Calculated properties

Zr3HfTi2Ge2Si [Amm2] was studied in r2SCAN, where its mean bond length at the Hf site for 12-fold coordination equals 2.988 Å.